Crystal  Symmetry  Method  GH [GPa]  Polycrystalline Young's modulus (Hill) [GPa]  Stiffness matrix element C11 [GPa]  Stiffness matrix element C12 [GPa]  Stiffness matrix element C13 [GPa]  Stiffness matrix element C33 [GPa]
CdHgS₃Zn  P3m1  Stillinger-Weber (force field)  32.72  85.98  127.5  53.31  50.87  127.8